DFT results

crystal, symmetry, system, theory, density of states within about 0.4 eV of the Fermi level [states/eV per atom]
GeRuTi, "Pnma, no. 62", -, r2SCAN+SOC, 0.458
AgCuInPd2, "R3m, no. 160", "substitutional Au on the Ag site, 1 in 7", DFT-PBEsol, 0.526
Ti3Rh2NiGaAl2, Amm2, "neutral Rh vacancy, 27-atom cell", DFT (r2SCAN), 0.605
Zr5TiZn6, Cmmm, "neutral Zn vacancy (next to 1 Ti, 6 Zn and 7 Zr), 36-atom cell", DFT-PBEsol, 0.668